DFT results

Task: estimate the r²SCAN+U shifted to the HSE06 gap result for NiMgAgF6 (C2/c).
Answer: refractive index in the long-wavelength limit 1.74, ε_inf 3.03, real refractive index (589 nm) 2.13, static electronic birefringence 0.130, Δn(589 nm) 0.243 and direct optical absorption onset E_onset at 1 μm⁻¹ 2.12 eV

Q: What does r²SCAN give for ordered Na0.5Li0.5H (R-3m)?
A: The ΔE_hull is 44 meV per atom, the cohesive energy per atom is 2.17 eV per atom and the volumetric mass density is 1.21 g cm⁻³.